Ni2Co3S8 (space group P63mc, #186) / r2SCAN meta-GGA / average volume per atom: 14.9 A^3/atom
LaPtCuGa2 (space group P4/nmm, #129) / r2SCAN meta-GGA / average volume per atom: 18.6 A^3/atom